First-principles data

antipolar Pbca-HfO2 with 6.25% of the host cations replaced by indium and 6.25% by tantalum, stress-free, Hf28In2Ta2O64 SQS supercell, one configuration | r2SCAN+rVV10 | effective CN of O 3.4 | d_mean(O), bond length 2.128 Å
P21/c Hf0.5Zr0.5O2 with 6.25% of the cations replaced by Y, charge-balanced by O vacancies at 1.56% site concentration, lattice-matched to the polar phase's (111) plane under 0% biaxial strain, own minimum-energy orientation, cation disorder from a single Hf15Zr15Y2O63 SQS | r2SCAN+rVV10 (remark: the monoclinic phase is strongly distorted) | effective CN of O 3.2 | d_mean(O), bond length 2.133 Å
hexagonal wurtzite GaN with a cation-site Mg fraction of 8.33% and an anion-site O fraction of 8.33%, stress-free, Ga44Mg4N44O4 SQS supercell, one configuration | r2SCAN+rVV10 | effective CN of O 4.0 | d_mean(O), bond length 1.998 Å
layered hexagonal (held flat) Al0.83Sc0.17N with O on 6.25% of the anion sites and compensating vacancies on 2.08% of the cation sites, stress-free, one quasi-random Al39Sc8N45O3 cell | r2SCAN+rVV10 | effective CN of O 3.4 | d_mean(O), bond length 1.928 Å
polar orthorhombic (Pca21) Hf0.5Zr0.5O2 with Ge on 6.25% of the cation sites, stress-free, Hf15Zr15Ge2O64 SQS supercell, one configuration | r2SCAN+rVV10 | effective CN of O 3.2 | d_mean(O), bond length 2.110 Å
Hf0.5Zr0.5O2 + 6.25 at.% Gd (cation basis), orthorhombic Pbca, antipolar, with 1.56% of O sites empty to balance the dopant charge, lattice-matched to the polar phase's (001) plane under -2% biaxial strain, own minimum-energy orientation, cation disorder from a single Hf15Zr15Gd2O63 SQS | r2SCAN+rVV10 | effective CN of O 3.4 | d_mean(O), bond length 2.142 Å
vacancy-compensated Al-doped Pca2₁ Hf0.5Zr0.5O2, Al on 6.25% of cation sites and vacancies on 1.56% of O sites, (001) film, in-plane biaxial strain +2%, a single quasi-random Hf15Zr15Al2O63 configuration | r2SCAN+rVV10 | effective CN of O 3.2 | d_mean(O), bond length 2.118 Å
P42/nmc tetragonal HfO2 containing 3.12% scandium and 3.12% tantalum on the metal sites, stress-free, Hf30ScTaO64 SQS supercell, one configuration | r2SCAN+rVV10 | effective CN of O 3.2 | d_mean(O), bond length 2.130 Å
antipolar orthorhombic (Pbca) Hf0.5Zr0.5O2 with Nb on 12.5% of the cation sites and compensating vacancies on 3.12% of the cation sites, stress-free, one quasi-random Zr14Hf13Nb4O64 cell | r2SCAN+rVV10 | effective CN of O 3.3 | d_mean(O), bond length 2.118 Å
P21/c monoclinic phase of Hf0.5Zr0.5O2 with Ge dopants occupying 6.25% of cation sites, lattice-matched to the polar phase's (111) plane under +1% biaxial strain, own minimum-energy orientation, cation disorder from a single Hf15Zr15Ge2O64 SQS | r2SCAN+rVV10 (remark: the monoclinic phase is strongly distorted) | effective CN of O 3.0 | d_mean(O), bond length 2.100 Å
m-phase HfO2 (P21/c) containing aluminum at 6.25% and tantalum at 6.25% of all cations, lattice-matched to the polar phase's (001) plane under +2% biaxial strain, own minimum-energy orientation, cation disorder from a single Hf28Al2Ta2O64 SQS | r2SCAN+rVV10 | effective CN of O 3.3 | d_mean(O), bond length 2.103 Å
Pca2_1 Hf0.5Zr0.5O2:Ca with 3.12% Ca on the cation sublattice and 1.56% compensating plus 3.12% uncompensated V_O on the O sublattice, stress-free, Zr16Hf15CaO61 SQS supercell, one configuration | r2SCAN+rVV10 | effective CN of O 3.4 | d_mean(O), bond length 2.137 Å